{"formula": "tetragonal zinc germanium phosphide (110) with a tetragonal silver gallium sulfide (110) overlayer", "xc": "r2SCAN+rVV10 with dielectric-dependent hybrid r2SCAN band edges", "remark": "this method missed its lab check", "valence offset (film less substrate) [eV]": -0.93, "conduction offset (film less substrate) [eV]": -0.15}